DFT results

Within PBE, the (100) surface of MgNb2O6 in P-421m (9.5 Å film) is found to have a surface energy σ of 0.76 J/m².
a (11-20)-oriented wurtzite InN surface (t_film = 7.1 Å) was studied in PBEsol, where its surface energy σ equals 1.43 J/m².
The (100) surface of rutile GeO2 in P42/mnm (6.6 Å film) was studied in PET-OMat-S (machine-learned potential), where its surface energy σ equals 0.83 J/m².
a (11-20)-oriented ordered K2Se0.5Te0.5 surface in R-3m (t_film = 11.1 Å) was studied in PBEsol+D3(BJ) (remark: doubtful: it includes the strain energy of another functional's geometry), where its surface energy σ equals 0.37 J/m².
a (11-20)-oriented CuGaOS surface in P3m1 (t_film = 6.9 Å) was studied in PBEsol, where its surface energy σ equals 0.03 J/m².
As measured, Pd (fcc, Fm-3m) has a mean surface energy of 2.1 J/m². Within optB88-vdW, a (1 1 0)-oriented fcc Pd surface (t_film = 11.0 Å) (remark: doubtful: it includes the strain energy of another functional's geometry) is found to have a surface energy σ of 1.84 J/m².
a (11-20)-oriented NaMoO2 surface in R-3m (t_film = 4.2 Å) was studied in PBEsol, where its surface energy σ equals 1.39 J/m².
a (1 0 0)-oriented ordered Zr0.5Ti0.5O2 surface in I-4m2 (t_film = 3.9 Å) was studied in SevenNet-l3i5+D3(BJ) (machine-learned potential), where its surface energy σ equals 0.79 J/m².
Within PBE, a (10-10)-oriented SiPb surface in P63mc (t_film = 15.3 Å) is found to have a surface energy σ of 0.50 J/m².
a (1 1 0)-oriented Nb3W surface in Fm-3m (t_film = 9.2 Å) was studied in PET-MAD-S 1.6 (machine-learned potential), where its surface energy σ equals 2.46 J/m².
Within PW91, a (1 0 0)-oriented CsO3Cl surface in Pmn21 (t_film = 6.6 Å) (remark: doubtful: it includes the strain energy of another functional's geometry) is found to have a surface energy σ of 0.20 J/m².
a (1 1 0)-oriented BeOs2Si surface in Fm-3m (t_film = 6.1 Å) was studied in PBEsol, where its surface energy σ equals 2.67 J/m².